Calculated properties

Q: What does r²SCAN+rVV10 give for an adatom of Zn on free-standing monolayer 2H-WS2 (remark: not checked against measurements)?
A: The binding energy of the free neutral atom to the sheet (positive if bound) is 0.17 eV.